Compound & Case & Functional & Remark & ΔE$_{IS}$ relative to a lone neutral passivated DB and H$_{2}$S gas [eV] & E$_{final}$ − [E(isolated neutral passivated site) + E(H$_{2}$S, gas)] [eV] \\
\hline
trivalent silicon defect bonded to three carbon atoms near the interface of SiO$_{2}$ on the polar faces of 4H-SiC & 0.8 Å into the 4H-SiC from interface 1, the Si face, (0001), of 4H-SiC against SiO2, total charge 0, reaction: among the atoms of Si-H + H2S, a step that breaks Si-H and S-H and forms Si-H, Si-S and O-H & HSE06 & one path at one site in one model; not checked against measurements & 0.96 & 1.86 \\